Simulation summary

MACE-MPA-0 (machine-learned potential) gives Fe$_{2}$Ni$_{5}$PdPt$_{4}$ (Pmm2) a ΔH$_{f}$ of -0.14 eV per atom.